{"compound": "complex of WH(CH3)5 with AlH2(CH3) formed when W(CH3)6 and AlH3 exchange ligands in the gas phase", "system": "multiplicity: singlet", "method": "ωB97X-D3(BJ)", "r(Al–C) for the bond made in the reaction [angstrom]": 1.96, "Mayer bond order for the aluminum–carbon bond established in the course of the reaction": 1.09}
{"compound": "encounter complex for gas-phase conversion of GaH(C2H5)2 and AlH3 into GaH2(C2H5) and AlH2(C2H5) by ligand exchange", "system": "multiplicity: singlet", "method": "ωB97X-D3(BJ)", "r(Al–C) for the bond made in the reaction [angstrom]": 3.84, "Mayer bond order for the aluminum–carbon bond established in the course of the reaction": 0.00}
{"compound": "the transition state of the gas-phase ligand exchange Pt(CH3)2(cod) + AlI3 → Pt(CH3)(cod)I + Al(CH3)I2", "system": "singlet path; cod: 1,5-cyclooctadiene", "method": "ωB97X-D3(BJ)", "length of the developing aluminum–carbon bond [angstrom]": 1.98, "Mayer bond order (MBO) of the Al–C bond being formed": 0.98}